First-principles data

HISS predicts that interstitial C in monoclinic HfO2 (space group P21/c) (net spin 1 μB at charge +1 and 0 μB at charge 0) (remark: the host also self-traps holes; such values missed their lab check) has a vertical emission energy if radiative (hole capture at charge 0) of 2.75 eV and a vertical photoionization energy (hole release from charge +1) of 6.03 eV.